Simulation summary

Ti2S (Pnma); hybrid DFT (HSE06); calculated band gap: 0.00 eV; vs measured: Ti2S (Pnnm): band gap = 0 eV (metallic, no gap)